[r²SCAN] N5 Zr4 (No. 12): magnetic moment per atom = 0.00 μB/atom